First-principles data

compound  symmetry  system  theory  remark  d(Ti–Si) of the most stretched bond at mean linear strain ε = 9% [Å]
TiSi2  Fddd  C54 structure, axes b < a < c, in hydrostatic tension  DFT-r2SCAN  past the first instability in r2SCAN  3.196